1. U-Fe-Al compound UFe4Al8 (space group I4/mmm, No. 139): r2SCAN absorption cross section per unit volume of a small sphere in water from 400 to 700 nm 14 μm²/μm³, absorption cross section per unit volume of a small sphere in water from 700 to 1350 nm 3.9 μm²/μm³
2. Ac2CoScO6 (actinium cobalt scandium oxide) (space group C2/m, No. 12): r2SCAN+U mean atoms-in-molecules (AIM) basin volume for Co 7.1 Å^3, mean atoms-in-molecules (AIM) basin volume for Sc 7.7 Å^3, mean atoms-in-molecules (AIM) basin volume for Ac 19.9 Å^3, mean atoms-in-molecules (AIM) basin volume for O 11.8 Å^3